DFT results

HSE06 ΔSCF on r2SCAN+rVV10 geometries run on amorphous SiO2 with 4.1 Si-CH3 groups/nm², C atom (in a molecule with no bond to the surface; bonded to O and Co; one of 6 alike) of intact adsorbed dicobalt hexacarbonyl tert-butylacetylene, areal coverage of 0.69 per square nanometer (remark: not checked against measurements; one small patch, and a learned potential made the glass; less sure, as electrons probably drifted into a level that the hole pulls down) finished: core-level C 1s binding-energy shift (relative to C bonded to O and Co in gaseous CCTBA, a mean over 6 such atoms) = -0.91 eV